Calculated properties

MgZn₂CdSTe₃ (Pm, No. 6) | r2SCAN meta-GGA | calculated band gap: 1.34 eV
MgLa₂Zn (Fm3̄m, No. 225) | MS0 | volume: 28.2 Å³/atom
InGa₃AsBi₃ (R3m, No. 160) | r2SCAN meta-GGA | calculated band gap: 0.00 eV
stishovite (SiO2) (P42/mnm), -3% uniaxial strain along [100] | DFT (PBEsol) | energy relative to the unstrained cell: 7.267 meV/atom | uniaxial stress, positive in tension: -9.912 GPa